Computed values

Within r²SCAN+rVV10, Hf2Zr2O (hafnium zirconium oxide) in P4/mmm, #123 is found to have an elongation of the Wulff shape of 1.02, an equilibrium crystal shape (ECS) flatness of 1, an average surface energy of the equilibrium crystal shape of 2.04 J/m^2, a formation energy at a particle size of 5 nm of -0.892 eV atom⁻¹, an ECS sphericity of 0.94 and an area fraction of {001} facets in the Wulff shape of 16.8 %.

HfTi3N4 (hafnium titanium nitride) in Pm-3m, #221 was studied in DFT (r2SCAN), where its elongation of the Wulff shape equals 1, its equilibrium crystal shape (ECS) flatness equals 1, its fractional area of the dominant set of symmetry-equivalent faces on the Wulff polyhedron equals 100 %, its average surface energy of the equilibrium crystal shape equals 1.517 J/m^2 and its formation energy at a particle size of 5 nm equals -1.770 eV atom⁻¹.

Sr2Eu2In2N (strontium europium indium nitride) in I4_1/amd, #141 was studied in r²SCAN+rVV10, where its elongation of the Wulff shape equals 1.11, its equilibrium crystal shape (ECS) flatness equals 1, its fractional area of the dominant set of symmetry-equivalent faces on the Wulff polyhedron equals 29 %, its average surface energy of the equilibrium crystal shape equals 0.822 J/m^2, its formation energy at a particle size of 5 nm equals -0.552 eV atom⁻¹ and its ECS sphericity equals 0.96.

Within DFT (r2SCAN), orthorhombic SrRuO3 is found to have an elongation of the Wulff shape of 1.07, an equilibrium crystal shape (ECS) flatness of 1.03, a fractional area of the dominant set of symmetry-equivalent faces on the Wulff polyhedron of 24.6 %, an average surface energy of the equilibrium crystal shape of 1.34 J/m^2, a formation energy at a particle size of 5 nm of -1.924 eV atom⁻¹ and an ECS sphericity of 0.95.

Within DFT (r2SCAN), Ni15O16 in R-3m is found to have an elongation of the Wulff shape of 1, an equilibrium crystal shape (ECS) flatness of 1.002, an average surface energy of the equilibrium crystal shape of 1.02 J/m^2 and a formation energy at a particle size of 5 nm of -1.046 eV atom⁻¹.

Within DFT (r2SCAN), Ga2SnTe (gallium tin telluride) in I-42d, #122 is found to have an elongation of the Wulff shape of 1.04, an equilibrium crystal shape (ECS) flatness of 1, a fractional area of the dominant set of symmetry-equivalent faces on the Wulff polyhedron of 38.2 %, an average surface energy of the equilibrium crystal shape of 0.52 J/m^2 and an ECS sphericity of 0.96.

Within r²SCAN+rVV10, LiLa2Ge3 (lithium lanthanum germanide) in Fmmm, #69 (remark: with most of the surface rearranged) is found to have an elongation of the Wulff shape of 1.21, an equilibrium crystal shape (ECS) flatness of 1.028, a fractional area of the dominant set of symmetry-equivalent faces on the Wulff polyhedron of 39 %, an average surface energy of the equilibrium crystal shape of 1.03 J/m^2, a formation energy at a particle size of 5 nm of -0.664 eV atom⁻¹ and an ECS sphericity of 0.95.

Within DFT (r2SCAN), Sc6FeTe2 (scandium iron telluride) in P-62m, #189 is found to have an elongation of the Wulff shape of 1.46, an equilibrium crystal shape (ECS) flatness of 1, a fractional area of the dominant set of symmetry-equivalent faces on the Wulff polyhedron of 62 %, an average surface energy of the equilibrium crystal shape of 0.93 J/m^2, a formation energy at a particle size of 5 nm of -0.485 eV atom⁻¹ and an ECS sphericity of 0.91.